TASK on r²SCAN geometries run on GaAs (F-43m) with Be on 3.7% of the Ga sites (8.1×10²⁰ cm⁻³), periodic array of neutral dopants, at the undoped r2SCAN lattice, no spin-orbit coupling (remark: not checked against measurements) finished: number of mobile holes per impurity atom = 1
r²SCAN+rVV10 run on rearranged m-HfO₂(001) slab with HBr adsorbed on the bare surface at an areal density of 0.9 nm⁻², cell area 1.05 nm² finished: highest occupied energy level in the top half of the slab with respect to vacuum = -7.74 eV, LUMO level of the upper half of the slab relative to vacuum = -2.89 eV